DFT results

Calculations on Y substituting for Al at an a-type threading edge dislocation (TED) in AlN (P63mc) (Burgers vector 1/3⟨11-20⟩, line along [0001], glide plane (1-100), core structure: 4 ring, one defect per 10.0 Å of line) with r²SCAN yield a shortest interatomic distance from Y in the bulk crystal (charge state 0) of 2.16 Å, a Lowdin charge of Y, bulk defect in charge state 0 of 1.02 e and a defect-induced volume change upon relaxation in the bulk, charge 0 of 12.7 Å³.